Calculated properties

HISS run on a C dangling bond (backed by three Si) near the interface of SiO2 on the polar faces of 4H-SiC, 1.0 Å into the 4H-SiC from interface 2, the C face, (000-1), of 4H-SiC against SiO2 (remark: one site in one model; one charge is only metastable; the same calculation in HSE06 failed its lab check) finished: position of the +1/0 charge transition level relative to the valence-band maximum of 4H-SiC = -0.16 eV